LAK on r²SCAN geometries predicts that a Ga atom (with a share of the trapped electrons; neighbours O at 1.96, 2.01, 2.02 and 2.11 Å; nearest metal Ga at 2.45 Å; 3.15 Å from the defect) at interstitial H (charge -1; as a hydroxyl; nearest metals Ga at 2.3 Å, Ga at 2.8 Å, Ga at 2.8 Å, Ga at 2.8 Å and Ga at 3.2 Å) in a-In-Ga-O (cation ratio In:Ga = 1:5) (remark: such values missed their lab check; a learned potential made the glass; the structure isn't a minimum in HSE06; metals trap two of the electrons, and in HSE06 such forms are almost never as stable as charge +1) has a C_Q (e²qQ/h) of ⁷¹Ga of -31.8 MHz and a quadrupole asymmetry parameter η of 0.61. LAK on r²SCAN geometries gives a Ga atom (bonded to 4 O; 3.43 Å from the defect) at an O vacancy holding one H (charge -1; as H on metal; the missing O was bonded to 2 Ga and 1 Zn; nearest metals Ga at 1.6 Å, Ga at 1.6 Å, Zn at 2.3 Å, Ga at 2.9 Å and Ga at 3.1 Å) in a-Ga-Zn-O (cation ratio Ga:Zn = 5:1) (remark: such values missed their lab check; a learned potential made the glass; metals trap two of the electrons; the sign means little, as η is near 1) a C_Q (e²qQ/h) of ⁷¹Ga of 11.6 MHz. r²SCAN with semicore states predicts that a Ga atom (bonded to 4 O at 1.79 to 1.92 Å) in amorphous In-Ga oxide (In:Ga = 1:2) (defect-free, quenched sample 4) (remark: such values missed their lab check; a learned potential made the glass) has a C_Q (e²qQ/h) of ⁷¹Ga of -25.8 MHz. HSE06 on r²SCAN geometries predicts that a Ga atom (bonded to 5 O; 3.25 Å from the defect) at an O vacancy (charge 0; the missing O was bonded to 2 In and 2 Ga; nearest metals Ga at 1.6 Å, In at 1.8 Å, In at 2.5 Å, Ga at 2.8 Å and Zn at 2.9 Å) in amorphous In-Ga-Zn-O (In:Ga:Zn = 2:3:1) (remark: such values missed their lab check; a learned potential made the glass) has a C_Q (e²qQ/h) of ⁷¹Ga of -17.2 MHz. LAK on r²SCAN geometries gives a Ga atom (bonded to 4 O; 3.86 Å from the defect) at an O vacancy with one H 2.3 Å away (charge -1; as H on metal; the missing O was bonded to 2 In and 2 Ga; the metals nearest to the vacant site are In at 1.8 Å, Ga at 2.2 Å, In at 2.4 Å, Ga at 2.4 Å and In at 2.8 Å) in amorphous In-Ga-Zn-O (In:Ga:Zn = 3:2:1) (remark: such values missed their lab check; a learned potential made the glass; metals trap two of the electrons, and in HSE06 such forms are almost never as stable as charge +1) a C_Q (e²qQ/h) of ⁷¹Ga of -15.5 MHz. HSE06 on r²SCAN geometries gives a Ga atom (bonded to 4 O; 3.19 Å from the defect) at an O vacancy holding one H (charge +1; as H on metal; the missing O was bonded to 2 Ga and 1 Zn; nearest metals Ga at 1.8 Å, Zn at 2.1 Å, Ga at 2.8 Å, Zn at 2.9 Å and Ga at 3.2 Å) in a-Ga-Zn-O (cation ratio Ga:Zn = 1:1) (remark: such values missed their lab check; a learned potential made the glass) a C_Q (e²qQ/h) of ⁷¹Ga of 14.9 MHz. LAK on r²SCAN geometries predicts that a Ga atom (bonded to 5 O at 1.85 to 2.33 Å) in amorphous In-Ga-Zn-O (In:Ga:Zn = 1:3:2) (sample 8, generated by quenching, no defect introduced) (remark: such values missed their lab check; a learned potential made the glass) has a C_Q (e²qQ/h) of ⁷¹Ga of 10.5 MHz. HSE06 on r²SCAN geometries gives a Ga atom (bonded to 4 O; 3.98 Å from the defect) at interstitial H (charge +1; as a hydroxyl; nearest metals Ga at 2.4 Å, Zn at 2.5 Å, Ga at 2.5 Å, Ga at 2.6 Å and Zn at 3.3 Å) in amorphous Ga-Zn oxide (Ga:Zn = 2:1) (remark: such values missed their lab check; a learned potential made the glass) a C_Q (e²qQ/h) of ⁷¹Ga of -15.7 MHz. r²SCAN gives a Ga atom (bonded to 5 O; 3.88 Å from the defect) at an O vacancy holding one H (charge +1; as H on metal; the missing O was bonded to 4 In; nearest metals In at 2.0 Å, In at 2.3 Å, In at 2.4 Å, In at 2.5 Å and In at 3.3 Å) in amorphous In-Ga oxide (In:Ga = 2:1) (remark: such values missed their lab check; a learned potential made the glass; includes a lasting rearrangement of the glass) a C_Q (e²qQ/h) of ⁷¹Ga of -9.4 MHz and a quadrupole asymmetry parameter η of 0.56. r²SCAN gives a Ga atom (neighbours O at 1.80, 1.84 and 1.91 Å; H at 1.59 Å; nearest metal Ga at 3.02 Å; 1.59 Å from the defect) at an O vacancy with one H 3.4 Å away (charge -1; as H on metal; the missing O was bonded to 2 Ga and 2 Zn; the metals nearest to the vacant site are Zn at 1.3 Å, Zn at 1.6 Å, Ga at 2.3 Å, In at 2.8 Å and Ga at 3.2 Å) in amorphous InGaZnO4 quenched at 3 K/ps (remark: such values missed their lab check; a learned potential made the glass; it may ionize in a larger cell; metals trap two of the electrons, and in HSE06 such forms are almost never as stable as charge +1) a C_Q (e²qQ/h) of ⁷¹Ga of 20.2 MHz and a quadrupole asymmetry parameter η of 0.47. r²SCAN with semicore states predicts that a Ga atom (bonded to 5 O at 1.87 to 2.06 Å) in amorphous In-Ga-Zn-O (In:Ga:Zn = 1:1:2) (sample 8, generated by quenching, no defect introduced) (remark: such values missed their lab check; a learned potential made the glass) has a C_Q (e²qQ/h) of ⁷¹Ga of -4.8 MHz. HSE06 on r²SCAN geometries predicts that a Ga atom (bonded to 4 O; 2.53 Å from the defect) at interstitial H (charge -1; as H on metal; nearest metals In at 1.7 Å, Ga at 2.5 Å, Ga at 3.1 Å, Ga at 3.1 Å and In at 3.2 Å) in amorphous In-Ga-Zn-O (In:Ga:Zn = 1:2:1) (remark: such values missed their lab check; a learned potential made the glass; usually not the lowest form at this charge) has a C_Q (e²qQ/h) of ⁷¹Ga of -19.5 MHz. r²SCAN with semicore states predicts that a Ga atom (bonded to 5 O at 1.88 to 2.22 Å) in amorphous In-Ga-Zn-O (In:Ga:Zn = 4:1:1) (sample 5, generated by quenching, no defect introduced) (remark: such values missed their lab check; a learned potential made the glass) has a C_Q (e²qQ/h) of ⁷¹Ga of -12.0 MHz. r²SCAN with semicore states gives a Ga atom (bonded to 4 O at 1.81 to 1.89 Å) in amorphous In-Ga-Zn-O (In:Ga:Zn = 5:1:6) (sample 7, generated by quenching, no defect introduced) (remark: such values missed their lab check; a learned potential made the glass) a C_Q (e²qQ/h) of ⁷¹Ga of -18.1 MHz. r²SCAN predicts that a Ga atom (bonded to 4 O; 3.45 Å from the defect) at an O vacancy (charge 0; the missing O was bonded to 2 In and 2 Ga; nearest metals Ga at 1.7 Å, In at 2.3 Å, Ga at 2.4 Å, In at 2.5 Å and Ga at 3.5 Å) in amorphous In-Ga oxide (In:Ga = 3:1) (remark: such values missed their lab check; a learned potential made the glass; the structure isn't a minimum in HSE06; it may ionize in a larger cell) has a C_Q (e²qQ/h) of ⁷¹Ga of 13.5 MHz and a quadrupole asymmetry parameter η of 0.43. HSE06 on r²SCAN geometries predicts that a Ga atom (bonded to 4 O; to 5 O without the defect; 3.35 Å from the defect) at an O vacancy with one H 3.2 Å away (charge -1; as H on metal; the missing O was bonded to 1 In, 1 Ga and 2 Zn; the metals nearest to the vacant site are Ga at 1.5 Å, In at 1.9 Å, Zn at 2.2 Å, In at 3.0 Å and In at 3.6 Å) in amorphous In-Ga-Zn-O (In:Ga:Zn = 2:1:2) (remark: such values missed their lab check; a learned potential made the glass; metals trap two of the electrons, and in HSE06 such forms are almost never as stable as charge +1) has a C_Q (e²qQ/h) of ⁷¹Ga of -21.1 MHz.